r2SCAN predicts that MgGeTeO6 (space group P-31c) has a volume of 11 Å³/atom.
r2SCAN gives Cs2S2O6 (space group P63mc) a highest thickness-shear piezoelectric coupling K² of 5.5 %, a largest effective e31 of a substrate-clamped film of 0.17 C/m² and a max. energy harvesting FoM of 0.53 GPa.
r2SCAN + spin-orbit coupling predicts that InP5 (space group Pmc21) (remark: The undoped crystal's own electrons and holes change the coefficient by 10 μV/K or more up to 10¹⁸ per cm³ at 600 K and up to 10¹⁹ at 900 K, and the second set's often at heavier doping and lower temperature too. Those values hang on the gap, and on giving electrons and holes the same relaxation time. r2SCAN usually makes a gap too narrow. HSE06 gives these bands a gap of 0.90 eV) has an intrinsic S at T = 300 K (DOS scattering model) of -687 μV/K, an intrinsic S at T = 600 K (DOS scattering model) of -269 μV/K and an intrinsic S at T = 900 K (DOS scattering model) of -126 μV/K.
r2SCAN+U gives BaMoF6 (space group P-1) a shortest Mo–F distance of 1.94 Å and a shortest Ba–F distance of 2.76 Å.
r2SCAN+U gives CoSc2IrO8 (space group Cmmm) (at 300 kelvin) a lattice contribution to the thermal conductivity of 9.4 W m⁻¹ K⁻¹, a lattice thermal conductivity κ_pure of isotopically pure material of 9.4 W m⁻¹ K⁻¹, a lattice thermal conductivity κL for 100 nm grains of 6.5 W m⁻¹ K⁻¹, a phonon thermal diffusivity Dph of 3.4 mm²/s, an isochoric heat capacity per unit volume of 2.80 MJ/(m³ K) and a heat-capacity-weighted mean anharmonic linewidth relative to frequency (%) of 2.3.
r2SCAN predicts that YWB4 (space group Pbam) has an εs of 35.
r2SCAN + spin-orbit coupling predicts that positive charge carriers (holes) in AgPtAsS2 (space group Cmc21) (remark: The undoped crystal's own electrons and holes change the coefficient by 10 μV/K or more up to 10¹⁸ per cm³ at 300 K, up to 10¹⁹ at 600 K and up to 10²⁰ at 900 K, and the second set's often at heavier doping and lower temperature too. Those values, of which some even have their sign reversed, hang on the gap, and on giving electrons and holes the same relaxation time. r2SCAN usually makes a gap too narrow. HSE06 gives these bands a gap of 0.69 eV) has a (S²σ/τ)_max at T = 600 K subject to abs(S) ≥ 100 μV/K of 12 ×10¹⁰ W/(m K² s).
r2SCAN+rVV10 predicts that ZrS2I2 (space group C2/m) has a volume of 32 Å³/atom.
r2SCAN gives ordered ZnTe0.5S0.5 (space group P-4m2) an enthalpy of formation of -0.7 eV atom⁻¹.
r2SCAN predicts that Rb2KRhF6 (space group Fm-3m) (remark: has imaginary modes; without LO-TO splitting) has a highest Γ-point phonon frequency of 560 cm-1.
r2SCAN+rVV10 predicts that r-BS (space group R-3m) has a thermal expansion coefficient along the a axis at 300 K of 4.7 ×10⁻⁶ K⁻¹, a thermal expansion coefficient along the b axis at 300 K of 4.7 ×10⁻⁶ K⁻¹ and a linear thermal expansion coefficient along the c axis at 300 K of 8.8 ×10⁻⁶ K⁻¹.
HSE06 + spin-orbit coupling gives positive charge carriers (holes) in ordered Ga0.5Al0.5N (space group P3m1) a (S²σ/τ)_max at T = 300 K subject to abs(S) ≥ 100 μV/K of 12 ×10¹⁰ W/(m K² s).
r2SCAN predicts that SrRh2P2 (space group I4/mmm) has an a-axis plasma energy of 4.5 eV and a plasma frequency ωp along c of 4.0 eV.
r2SCAN + spin-orbit coupling predicts that positive charge carriers (holes) in TiTeSe4 (space group Imma) (remark: The undoped crystal's own electrons and holes change the coefficient by 10 μV/K or more up to 10¹⁸ per cm³ at 300 K, up to 10¹⁹ at 600 K and up to 10²⁰ at 900 K, and the second set's often at heavier doping and lower temperature too. Those values hang on the gap, and on giving electrons and holes the same relaxation time. r2SCAN usually makes a gap too narrow. HSE06 gives these bands a gap of 0.45 eV) has a Seebeck coefficient at 900 K and a carrier concentration of 1e+18 cm⁻³ of 99 μV/K, a Seebeck coefficient at 900 K and a carrier concentration of 1e+19 cm⁻³ of 122 μV/K, a Seebeck coefficient at 900 K and a carrier concentration of 1e+20 cm⁻³ of 162 μV/K and a Seebeck coefficient at 900 K and a carrier concentration of 1e+21 cm⁻³ of 87 μV/K.
r2SCAN+rVV10 gives PtS2 (space group R-3m) (at 300 kelvin) a phonon frequency at 50% of cumulative κ_lat (grain size 100 nm) of 96 cm-1 and a phonon frequency at 90% of cumulative κ_lat (grain size 100 nm) of 155 cm-1.
r2SCAN gives LaAu3Sc4O12 (space group Im-3) a shortest Au–O distance of 2.03 Å, a shortest Sc–O distance of 2.11 Å and a shortest La–O distance of 2.70 Å.
r2SCAN predicts that β-GaO(OH) (space group Pmn21) has an εs of 12.
r2SCAN + spin-orbit coupling predicts that positive charge carriers (holes) in BiInS3 (space group P21/m) (remark: The undoped crystal's own electrons and holes change the coefficient by 10 μV/K or more up to 10¹⁸ per cm³ at 900 K, and the second set's often at heavier doping and lower temperature too. Those values hang on the gap, and on giving electrons and holes the same relaxation time. r2SCAN usually makes a gap too narrow. HSE06 gives these bands a gap of 1.39 eV) has a Seebeck coefficient at 600 K and a carrier concentration of 1e+18 cm⁻³ of 727 μV/K, a Seebeck coefficient at 600 K and a carrier concentration of 1e+19 cm⁻³ of 529 μV/K, a Seebeck coefficient at 600 K and a carrier concentration of 1e+20 cm⁻³ of 331 μV/K and a Seebeck coefficient at 600 K and a carrier concentration of 1e+21 cm⁻³ of 138 μV/K.
r2SCAN gives Ca(NH2)2 (space group P21/c) a theoretical direct gap Eg^dir of 3.39 eV.
r2SCAN predicts that LaYO3 (space group P21/m) (at 300 kelvin) has a median MFP of heat-carrying phonons of 54 nm, a median group speed of heat-conducting phonon modes of 2.9 km s⁻¹ and a median lifetime of heat-carrying phonons of 18 ps.
HSE06 + spin-orbit coupling predicts that positive charge carriers (holes) in Ag3Cu3P2S8 (space group P1) has a Seebeck coefficient at 900 K and a carrier concentration of 1e+18 cm⁻³ of 683 μV/K, a Seebeck coefficient at 900 K and a carrier concentration of 1e+19 cm⁻³ of 485 μV/K, a Seebeck coefficient at 900 K and a carrier concentration of 1e+20 cm⁻³ of 297 μV/K and a Seebeck coefficient at 900 K and a carrier concentration of 1e+21 cm⁻³ of 151 μV/K.
r2SCAN+rVV10 gives PtSe2O5 (space group C2/c) a root mean square displacement (RMSD) of Pt along the crystallographic a axis at 298 K of 0.093 Å, a u_rms(Pt) along b at 298 K of 0.097 Å, an rms vibrational amplitude of platinum in the c direction at 298 K of 0.104 Å, a root mean square displacement (RMSD) of Se along the crystallographic a axis at 298 K of 0.098 Å, a u_rms(Se) along b at 298 K of 0.097 Å and an rms vibrational amplitude of selenium in the c direction at 298 K of 0.109 Å.
r2SCAN predicts that GaCr3VSe8 (space group R3m) has a magnetization M of 0.8 μB/atom.
r2SCAN+U and HSE06 predicts that Ca2AlMoO6 (space group P21/c) has a frequency ω of the strongest infrared-active mode of 334 cm-1, an intensity of the strongest IR band of 1421 km/mol, a total integrated IR intensity of 11834 km/mol and a maximum polar-mode LO frequency ωLO of 809 cm-1.
r2SCAN+rVV10 predicts that Gd7CoI12 (space group P1) (at 600 K) has a phonon frequency at 50% of cumulative κ_lat (grain size 100 nm) of 22 cm-1 and a phonon frequency at 90% of cumulative κ_lat (grain size 100 nm) of 55 cm-1.
r2SCAN and r2SCAN+rVV10 predicts that MgCdTe2 (space group I-42d) has a refractive index n⊥ for polarisation normal to c of 2.450 and a refractive index for light polarized along the c axis of 2.454.
r2SCAN+rVV10 predicts that BaMg2Sb2 (space group I4/mmm) (at 300 K) has a median MFP of heat-carrying phonons of 7.1 nm, a median group speed of heat-conducting phonon modes of 1.9 km s⁻¹ and a median lifetime of heat-carrying phonons of 5.0 ps.
r2SCAN + spin-orbit coupling predicts that n-type conduction in In2Te3 (space group I41md) has a Seebeck coefficient at 900 K and a carrier concentration of 1e+18 cm⁻³ of -665 μV/K, a Seebeck coefficient at 900 K and a carrier concentration of 1e+19 cm⁻³ of -468 μV/K, a Seebeck coefficient at 900 K and a carrier concentration of 1e+20 cm⁻³ of -274 μV/K and a Seebeck coefficient at 900 K and a carrier concentration of 1e+21 cm⁻³ of -98 μV/K.
r2SCAN predicts that KLaPdO3 (space group C2/m) (at 300 kelvin) has a median vg (heat carriers, highest-κ direction) of 2.5 km s⁻¹ and a median heat-carrier lifetime in the most thermally conductive direction of 7.5 ps.
HSE06 + spin-orbit coupling predicts that n-type conduction in ordered Mg0.2Cd0.8Se (space group R3m) has a Seebeck coefficient at 600 K and a carrier concentration of 1e+18 cm⁻³ of -328 μV/K, a Seebeck coefficient at 600 K and a carrier concentration of 1e+19 cm⁻³ of -149 μV/K and a Seebeck coefficient at 600 K and a carrier concentration of 1e+20 cm⁻³ of -41 μV/K.
r2SCAN predicts that ordered Mg0.5Zn0.5O (space group P3m1) has a dω_max/dP of 7.0 cm-1/GPa, a Grüneisen constant of the highest-frequency vibration of 1.76, a minimum phonon Gruneisen parameter with a low-frequency cutoff of 50 cm-1 of -0.5 and an incompressibility of 136 GPa.
r2SCAN gives ordered AgIn0.5Al0.5O2 (space group P-3m1) (at 300 kelvin) a median MFP of heat-carrying phonons of 40 nm, a median group speed of heat-conducting phonon modes of 3.3 km s⁻¹ and a median lifetime of heat-carrying phonons of 13 ps.